DFT results

BaYGa2 (space group P4/mmm) was studied in DFT (r2SCAN), where its σ_abs/V for a small spherical nanoparticle in water at λ = 400–700 nm equals 18 μm²/μm³ and its σ_abs/V for a small spherical nanoparticle in water at λ = 700–1350 nm equals 6.1 μm²/μm³. Sr2Pd2GaAl (space group Ibam) was studied in DFT (r2SCAN), where its σ_abs/V for a small spherical nanoparticle in water at λ = 400–700 nm equals 33 μm²/μm³ and its σ_abs/V for a small spherical nanoparticle in water at λ = 700–1350 nm equals 4.0 μm²/μm³. Within DFT (r2SCAN), GaZnCuRh (space group F4̄3m, no. 216) is found to have a σ_abs/V for a small spherical nanoparticle in water at λ = 400–700 nm of 31 μm²/μm³ and a σ_abs/V for a small spherical nanoparticle in water at λ = 700–1350 nm of 3.9 μm²/μm³. Tl₃Ba (space group Cmcm, no. 63) was studied in DFT (r2SCAN), where its σ_abs/V for a small spherical nanoparticle in water at λ = 400–700 nm equals 17 μm²/μm³ and its σ_abs/V for a small spherical nanoparticle in water at λ = 700–1350 nm equals 3.6 μm²/μm³. Pt₈Ba₂Ge (space group Amm2, no. 38) was studied in DFT (r2SCAN), where its σ_abs/V for a small spherical nanoparticle in water at λ = 400–700 nm equals 16 μm²/μm³ and its σ_abs/V for a small spherical nanoparticle in water at λ = 700–1350 nm equals 4.9 μm²/μm³. Zn₂IrMgSr (space group P4/mmm, no. 123) was studied in DFT (r2SCAN), where its σ_abs/V for a small spherical nanoparticle in water at λ = 400–700 nm equals 16 μm²/μm³ and its σ_abs/V for a small spherical nanoparticle in water at λ = 700–1350 nm equals 17 μm²/μm³. Within DFT (r2SCAN), In₂Zn₂Au₄Ba₃ (space group P3̄m1, no. 164) is found to have a σ_abs/V for a small spherical nanoparticle in water at λ = 400–700 nm of 26 μm²/μm³ and a σ_abs/V for a small spherical nanoparticle in water at λ = 700–1350 nm of 7.1 μm²/μm³. Within DFT (r2SCAN), Rh₁₂Ca₂Si₇ (space group P6̄, no. 174) is found to have a σ_abs/V for a small spherical nanoparticle in water at λ = 400–700 nm of 16 μm²/μm³ and a σ_abs/V for a small spherical nanoparticle in water at λ = 700–1350 nm of 4.6 μm²/μm³. LaPd2Zn3 (space group P6/mmm) was studied in DFT (r2SCAN), where its σ_abs/V for a small spherical nanoparticle in water at λ = 400–700 nm equals 27 μm²/μm³ and its σ_abs/V for a small spherical nanoparticle in water at λ = 700–1350 nm equals 3.9 μm²/μm³. Sc4Ni2PdCu (space group R-3m) was studied in DFT (r2SCAN), where its σ_abs/V for a small spherical nanoparticle in water at λ = 400–700 nm equals 24 μm²/μm³ and its σ_abs/V for a small spherical nanoparticle in water at λ = 700–1350 nm equals 8.8 μm²/μm³. Within DFT (r2SCAN), Ga₆InZn₂ (space group C2/m, no. 12) is found to have a σ_abs/V for a small spherical nanoparticle in water at λ = 400–700 nm of 4.6 μm²/μm³ and a σ_abs/V for a small spherical nanoparticle in water at λ = 700–1350 nm of 1.4 μm²/μm³. Within DFT (r2SCAN), LaPd2In2 (space group P21/m) is found to have a σ_abs/V for a small spherical nanoparticle in water at λ = 400–700 nm of 26 μm²/μm³ and a σ_abs/V for a small spherical nanoparticle in water at λ = 700–1350 nm of 5.5 μm²/μm³. Within DFT (r2SCAN), V2Ni3B2 (space group Cmmm) is found to have a σ_abs/V for a small spherical nanoparticle in water at λ = 400–700 nm of 12 μm²/μm³ and a σ_abs/V for a small spherical nanoparticle in water at λ = 700–1350 nm of 4.0 μm²/μm³. Within DFT (r2SCAN), Ca2PdPt (space group Fm-3m) is found to have a σ_abs/V for a small spherical nanoparticle in water at λ = 400–700 nm of 32 μm²/μm³ and a σ_abs/V for a small spherical nanoparticle in water at λ = 700–1350 nm of 3.1 μm²/μm³. TaHS (space group P3̄m1, no. 164) was studied in r²SCAN+rVV10, where its σ_abs/V for a small spherical nanoparticle in water at λ = 400–700 nm equals 8.2 μm²/μm³ and its σ_abs/V for a small spherical nanoparticle in water at λ = 700–1350 nm equals 3.1 μm²/μm³. Within DFT (r2SCAN), Pt₂MoV (space group P4/mmm, no. 123) is found to have a σ_abs/V for a small spherical nanoparticle in water at λ = 400–700 nm of 8.4 μm²/μm³ and a σ_abs/V for a small spherical nanoparticle in water at λ = 700–1350 nm of 3.2 μm²/μm³.